Computed values

[DFT-r2SCAN] Y3AlN2 [P63/mmc, no. 194]: cell volume per atom = 18.4 Å³ per atom
[DFT-r2SCAN] In4TiO8 [C2/m, no. 12], (110) facet: specific surface energy = 1.02 J m⁻²
[DFT-r2SCAN] orthorhombic antiperovskite Ba3SiO, (100) facet: ionization potential (IP) = 1.68 eV
[the study of a defect (r2SCAN, against HSE06's band edges)] SrTe3O8 [P42/m, no. 84], Ta incorporated on the Te sublattice: defect formation energy at mid-gap under the most favorable growth conditions = 2.62 eV